Calculated properties

Q: What does r²SCAN give for a RuO2/AlN (10-10) Schottky contact?
A: The interface energy is -1.52 J m⁻².

Q: What does r²SCAN give for MgLa on ZnO(0001)?
A: The interface energy is -8.42 J m⁻².

Q: What does r²SCAN give for BaSi6 on Si(001), with segregated Be?
A: The interface energy is 0.33 J m⁻².

Q: What does r²SCAN give for a WSi2/F-terminated diamond (110) Schottky contact?
A: The interface energy is -2.38 J m⁻².

Task: estimate the r²SCAN result for a Pt3Sn/4H-SiC (0001) Schottky contact.
Answer: interface energy 0.07 J m⁻²

Q: What does r²SCAN give for Ru2Si on Si(001), with segregated S?
A: The interface energy is -0.25 J m⁻².

Q: What does r²SCAN give for a PtCoO2/ZnSe (001) Schottky contact?
A: The interface energy is -1.45 J m⁻².

Task: estimate the r²SCAN result for YSn3 on BAs(001).
Answer: interface energy -0.04 J m⁻²

Q: What does r²SCAN give for an Au/c-BN (001) Schottky contact?
A: The interface energy is 4.70 J m⁻².

Task: estimate the r²SCAN result for a MgIn/4H-SiC (0001) Schottky contact.
Answer: interface energy 1.47 J m⁻²

Task: estimate the r²SCAN result for a MgGa2/Si (111) Schottky contact.
Answer: interface energy 0.62 J m⁻²

Task: estimate the r²SCAN result for a ScB2/ZnS (110) Schottky contact.
Answer: interface energy 0.55 J m⁻²

Q: What does r²SCAN give for a Sc3RuC4/AlGaN2 (10-10) Schottky contact?
A: The interface energy is 1.03 J m⁻².

Task: estimate the r²SCAN result for a ScZn12/GaN (10-10) Schottky contact.
Answer: interface energy 0.98 J m⁻²

Task: estimate the r²SCAN result for a ZrGa2/N-terminated diamond (110) Schottky contact.
Answer: interface energy 5.30 J m⁻²

Q: What does r²SCAN give for an Al/GaSb (110) Schottky contact?
A: The interface energy is 0.91 J m⁻².

Task: estimate the r²SCAN result for a PdGe/β-Ga2O3 (100) Schottky contact.
Answer: interface energy 1.66 J m⁻²

Task: estimate the r²SCAN result for a Mo2N/AlSb (001) Schottky contact.
Answer: interface energy 0.88 J m⁻²

Q: What does r²SCAN give for a Ti2Ga/InP (001) Schottky contact?
A: The interface energy is -0.32 J m⁻².

Q: What does r²SCAN give for a TiH2/AlGaN2 (0001) Schottky contact?
A: The interface energy is -0.94 J m⁻².

Q: What does r²SCAN give for a ZrNi3/SiGe (001) Schottky contact?
A: The interface energy is 0.33 J m⁻².

Q: What does r²SCAN give for NiZn on H-terminated diamond(110)?
A: The interface energy is 0.29 J m⁻².

Task: estimate the r²SCAN result for a Cr/CdZnTe2 (110) Schottky contact.
Answer: interface energy 2.01 J m⁻²

Task: estimate the r²SCAN result for a ZrGe2/InGaAs2 (110) Schottky contact.
Answer: interface energy 0.62 J m⁻²

Task: estimate the r²SCAN result for a PtIn2/6H-SiC (000-1) Schottky contact.
Answer: interface energy 1.71 J m⁻²

Q: What does r²SCAN give for a TiN/InP (001) Schottky contact?
A: The interface energy is 1.42 J m⁻².

Task: estimate the r²SCAN result for a Nb5Si3/Si (001) Schottky contact, with O segregation.
Answer: interface energy 0.70 J m⁻²

Q: What does r²SCAN give for Ru on AlP(001)?
A: The interface energy is 1.28 J m⁻².

Task: estimate the r²SCAN result for an Al/BeTe (110) Schottky contact.
Answer: interface energy 0.70 J m⁻²

Q: What does r²SCAN give for a C49-TiSi2/Si (110) Schottky contact, with Hf segregation?
A: The interface energy is 0.70 J m⁻².

Task: estimate the r²SCAN result for a ScB12/ZnTe (001) Schottky contact.
Answer: interface energy 1.59 J m⁻²

Q: What does r²SCAN give for an AuAl2/BP (110) Schottky contact?
A: The interface energy is 1.66 J m⁻².